First-principles data

Calculations on an O vacancy (charge +1; the missing O was bonded to 1 In, 1 Ga and 2 Zn; nearest metals Ga at 1.8 Å, Zn at 2.1 Å, Zn at 2.5 Å, In at 2.6 Å and Ga at 3.5 Å) in amorphous InGaZnO4 (cooled at 3 K/ps) with HSE06 on r2SCAN geometries (remark: not checked against measurements; a learned potential made the glass; it may ionize in a larger cell; this form is never the stable one in HSE06) yield an rms EPR linewidth ΔB_rms (whole pattern, In, Ga and H hyperfine structure) of 58.8 mT, a second-moment width √M2 of the full In, Ga and H ESR hyperfine envelope omitting the nucleus with the largest share of M2 of 14.9 mT and a spin participation ratio (as a fraction of a cell of about 170 atoms) of 0.044.